With DFT (PBE), we obtain for CaZnZr2O6 [P4/mmm] an energy of formation of -2.52 eV/atom. With PET-OMat-S (machine-learned potential), we obtain for Mo3Mn3IrPt [Pm] an energy of formation of -0.11 eV/atom. With rSCAN, we obtain for TiCo [Pm-3m] (remark: not the ground state) a density of states within about 0.2 eV of the Fermi level of 0.622 states/eV per atom, a mean Fermi velocity of 4.298 10⁵ m/s, a spin polarisation near the Fermi level of 64.62 % and a largest spin moment on one atom of 1.236 μB. With DFT-LDA, we obtain for TiVO4 [Cmmm] (on the lattice of TiNbO4) a net moment of 0.17 μB/atom.